Simulation summary

1. hexagonal Co2P: LDA DOS near E_F (about ±0.4 eV) 1.051 states/eV per atom, spin polarization near the Fermi level -49.30 %, highest spin moment of any atom 0.715 Bohr magnetons